Computed values

Q: What does PBE give for a (110) surface slab of magnesium oxide (MgO) (thickness ≈ 10 Å, Ni substituted for the outermost Mg)?
A: The net spin moment is 0.29 μB/atom.